Computed values

| Crystal | Case | Functional | Remark | Atom-projected weight of F at the conduction band edge E_C [%] | Conduction-band-edge spin splitting ΔE_c (minority − majority) [eV] |
|---|---|---|---|---|---|
| 2H-MoS2 (P63/mmc) with F on 6.25% of the S sites (2.3×10²¹ cm⁻³) | bulk layered crystal, periodic array of neutral dopants, at the undoped r2SCAN+rVV10 lattice, site symmetry m, no spin-orbit coupling | HSE06 on r2SCAN+rVV10 geometries | not checked against measurements; another form is close in energy, and other methods may prefer it | 1.6 | -0.026 |